DFT results

silver metaborate (No. 122) by r2SCAN+rVV10 -> enthalpy of formation -1.60 eV atom⁻¹
Li2 N2 Sn1 (No. 164) by HSE06 -> enthalpy of formation -0.26 eV atom⁻¹
Bi2Se2S (Pnma) by r2SCAN+rVV10 -> enthalpy of formation -0.43 eV atom⁻¹
ZnMn2O4 (I41/a) by r²SCAN -> enthalpy of formation -1.97 eV atom⁻¹; vs experiment: ZnMn2O4 (hetaerolite, I41/amd): formation enthalpy -1337 kJ/mol (298.15 K)
Ce1 Cs2 I6 In1 (No. 225) by r2SCAN+U -> enthalpy of formation -1.50 eV atom⁻¹
Li3 Mn1 P1 S1 (No. 129) by r2SCAN+rVV10 -> enthalpy of formation -1.13 eV atom⁻¹
As1 Mo1 O9 Si2 (No. 37) by r2SCAN+U -> enthalpy of formation -2.30 eV atom⁻¹
Ti3Co4Si3 (P3m1) by r²SCAN -> enthalpy of formation -0.68 eV atom⁻¹